Simulation summary

crystal  space group  system  method  remark  ΔEf [eV]
ordered In0.75Ga0.25Se0.5S0.5  Cm  neutral vacancy on the indium sublattice (V(In)) (next to 1 In, 2 S and 1 Se), 24-atom cell, μi = μi(pure element)  rVV10  -  3.13
SnGe9Si2  P-4m2  neutral F interstitial, 48-atom cell, from the pure elements  LDA  doubtful: it includes the strain energy of another functional's geometry  -2.26
RbKAuP  Amm2  neutral native potassium interstitial (K(i)), 32-atom cell, μi = μi(pure element)  LAK  doubtful: it includes the strain energy of another functional's geometry  2.33
SmNi2Si2  I4/mmm  neutral silicon-on-nickel antisite (Si(Ni)), 25-atom cell, μi = μi(pure element)  PET-OMat-S (machine-learned potential)  -  0.90